{"compound": "VNb6Tl2Cl18(01-12) surface", "space_group": "R-3, rhombohedral", "system": "top layer Tl, then Cl, from the bulk band edges", "method": "r²SCAN+U", "electron affinity [eV]": 3.7}
{"compound": "PdBaS2(130) surface", "space_group": "Cmcm, orthorhombic", "system": "top layer S, then BaS, from the bulk band edges", "method": "HSE06", "electron affinity [eV]": 3.9}